First-principles data

r2SCAN on r2SCAN+rVV10 geometries run on uncovered (111) face of rhodium, surface Rh atom (bonded to 9 Rh, and to Cl of the adsorbate; level with the adsorbate-free surface's top heavy atom; one of 5 alike) beside the adsorbed product of the step MoOCl4 → MoOCl3* + Cl*, adsorbed at a surface density of 1.01 × 10¹⁴ per cm² (remark: the product may have lower forms) finished: ground-state Bader charge of Rh = 0.09 e, Bader charge of Rh with the core hole (hole charge included) = -0.04 e, range of initial-state Rh 3d5/2 core-level shifts among like atoms (max − min) = 0.11 eV
r2SCAN meta-GGA run on added rhodium atom in amorphous SiO2 of normal density made by bond switching, net charge 0, mean of per-cell minimum-energy sites (remark: the glass is a bond-switching model) finished: Bader effective charge of Rh, positive for electron loss = 0.02 e, total spin moment M_tot = 1 μB